First-principles data

monoclinic lanthanum(III) molybdate (C2/c, no. 15), at 600 kelvin by DFT (r2SCAN) -> frequency below which heat is carried (50%) 44 cm-1, frequency below which heat is carried (90%) 335 cm-1